Q: What does RPBE on r2SCAN+rVV10 geometries give for lone W atom on a substrate-free pristine hexagonal bilayer SiO2 membrane (remark: not checked against measurements; the top is a crossing of two electronic states; a lower site may be missing; assumes that the spin changes freely)?
A: The through-sheet diffusion barrier from the deepest site is 2.47 eV.

Q: What does r2SCAN+rVV10 give for single Re atom on free-standing monolayer 1H-WSe2 with one Se of the top layer substituted by O (remark: not checked against measurements; leaving the opening costs more; a lower state that displaces an atom of the sheet isn't counted)?
A: The through-sheet diffusion barrier from the deepest site is 1.37 eV.